formula; space group; case; theory; result
Lu2ZrO5; P-1; -; G0W0 with spin-orbit coupling; calculated band gap Eg 5.61 eV
Ta₈CN₇; Fm3̄m, No. 225; -; DFT-r2SCAN; average volume per atom 10.7 Å^3/atom
scandium zirconate; R3, No. 146; temperature: 300; Boltzmann equation in r²SCAN; "average κL (r2SCAN, 300 K) 3.72 W/mK; worst-direction phonon thermal conductivity kph at room temperature (Boltzmann transport, r2SCAN) 3.46 W/mK; max/min LTC anisotropy at room temperature (DFT-r2SCAN + BTE) 1.22; mean fractional phonon linewidth at room temperature from r²SCAN Boltzmann transport calculations 3.20 %; wave-like tunneling fraction of the lattice thermal conductivity at room temperature from the Boltzmann transport equation with r2SCAN 21.23 %"
Cd3BeTe4; I-42m; (102) surface; DFT-r2SCAN; surface energy σ 0.29 J/m²